DFT results

- C diffusion along the Σ7 (21-30)[0001] symmetric tilt grain boundary in hcp Ru: DFT-PBEsol (remark: the same calculation in r2SCAN missed its lab check) energy of substitutional C relative to the lowest-energy C configuration there 0.80 eV, energy of interstitial C above the most favourable C configuration there 0.00 eV
- gallium nitride (GaN), substitutional K impurity at the Ga site (K_{Ga}), charge -2, atom: Ga with 4 N at 1.86 to 1.98 Å, 3.2 Å from the defect: DFT-r2SCAN QTAIM atomic charge of Ga in the ground state 1.61 e, Bader charge difference Δq of Ga (defective minus pristine crystal) 0.00 e